Computed values

1. B20 GaPt, (0 0 1) facet, slab thickness = 9.9 Å: vdW-DF density of states within about 0.2 eV of the Fermi energy 0.354 states/eV per atom
2. TaTiO4 in Cmmm, (010) surface, 6.8 Å film: DFT-PBE magnetic moment 0.16 μ_B/atom
3. Zn2MgTe3 in Imm2, no. 44: PET-OMAD-S (machine-learned potential) mean atomic volume 29.7 A^3/atom
4. CsCl-type FeCo, (1 1 0) facet, slab thickness = 10.0 Å: DFT-PBE magnetic moment 2.23 μ_B/atom
5. AuSrAs in Cmcm, no. 63, Si(As), at a (10-10) biaxial strain of +3% (ordered structure's axes), site fraction 1/8: PBE+D3(BJ)-ATM (remark: doubtful) cell spin magnetic moment 0.107 Bohr magnetons, highest spin magnetic moment among all atomic sites 0.009 Bohr magnetons
6. Re2SiGe in P21, (100) surface, 4.9 Å film: DFT-PBE vacuum work function 4.74 eV
7. Sn3SiS8 in C2, no. 5: revPBE alloy formation enthalpy from the I-42d parent compounds SnS2 and SiS2 -4.430 meV/atom
8. TiSiO4 in Cmmm, no. 65, (1 0 0) facet, slab thickness = 15.6 Å: DFT-HSE06 valence band maximum below the vacuum level 8.63 eV
9. ZnSiP2 in P3m1: DFT-PBEsol calculated electronic band gap 0.00 eV [experimental value: ZnSiP2 (chalcopyrite, I-42d): band gap = 2.07 eV (pseudodirect)]
10. GaScMgO4 in R3m, no. 160: DFT-PBE (remark: without LO-TO splitting) ω_max(Γ) 643 cm-1
11. NaFeO2 in R-3m, (11-20) surface, 8.6 Å film: RPBE vacuum work function 2.89 eV
12. SnNbO4 in P-4m2, no. 115: DFT-PBEsol a-axis lattice constant 3.533 Å, lattice constant c 5.148 Å, density ρ 7.121 g/cm³, ⟨dNN⟩ 2.104 Å, average distance d_avg from Sn to the 4 nearest atoms 2.139 Å
13. Ni2B in I4/mcm, (100) surface, 5.0 Å film: DFT-PBE ⟨dNN⟩ 1.969 Å, film thickness (nucleus to nucleus) 3.946 Å, shortest interatomic distance 1.938 Å
14. Zn2MgO3 in R3, no. 146, Cu(Zn) (site 2 of 2), on 1 of 8 sublattice sites: MS2 cell spin magnetic moment 1 Bohr magnetons, highest spin magnetic moment among all atomic sites 0.715 Bohr magnetons
15. NaNbCl6 in P21/c, sheet, 2 layers: r2SCAN+D3(BJ) valence band maximum below the vacuum level 7.97 eV
16. HfO2 in P42/nmc, no. 137, (1 0 0) facet, slab thickness = 5.4 Å: HSE06@PBE electron affinity 1.59 eV [experimental value: HfO2 (phase not stated): electron affinity = 2.7 eV]
17. Ga2InP3 in Imm2, no. 44, (0 1 0) facet, slab thickness = 17.7 Å: HSE06@PBE calculated electronic band gap 1.49 eV
18. TaPb2ScO6 in Amm2, no. 38: r2SCANh calculated maximum gap around the Fermi energy 3.908 eV, calculated E_gap (HOMO-LUMO) 3.908 eV
19. Al2InGa3N3P3 in P31m, neutral Ga-on-Al antisite, 36-atom cell: DFT-HSE06 calculated E_gap (HOMO-LUMO) 0.000 eV
20. BaTeO3 in P21/m, no. 11, (0 0 1) facet, slab thickness = 20.3 Å: DFT-PBEsol valence band maximum below the vacuum level 5.11 eV
21. PbSnPt2Ti2 in P-4m2, no. 115: DFT-PBEsol alloy formation enthalpy from the F-43m parent compounds TiPtSn and TiPtPb -0.676 meV/atom
22. Nb2TaK3O9 in Amm2, no. 38, V(K)^{0} (site 1 of 2), 30 atoms per supercell, pure elements as reference: DFT-PBEsol defect formation energy 4.52 eV
23. Al4GaSb5 in R3m, no. 160: HSEsol calculated Eg (direct) 1.318 eV [experimental value: Al0.8Ga0.2Sb (alloy, F-43m): band gap = 1.49 eV (300 K, cast ingot, p-type 8.6e17 to 2.8e18 cm-3, optical)]
24. Mg3ZnO4 in P4/mmm: DFT-PBEsol mean atomic volume 9.5 A^3/atom